Computed values

Formula & Space group & System & Method & Elastic strain energy [meV/atom] & Half-trace of the in-plane stress tensor (compression negative) [GPa] \\
\hline
ScNiAs (scandium nickel arsenide) & F-43m, no. 216 & -1% (001) biaxial strain & DFT-LDA & 2.746 & -2.753 \\